Cu2Te3Zr in #12
functional: r2SCAN+D3(BJ)
D(E) averaged from about 0.4 eV below to about 0.4 eV above EF: 0.095 states/eV per atom

CuAl2O4 in I41/amd
functional: DFT (LDA)
D(E) averaged from about 0.4 eV below to about 0.4 eV above EF: 0.723 states/eV per atom
max. atomic spin moment ms: 0.000 μ_B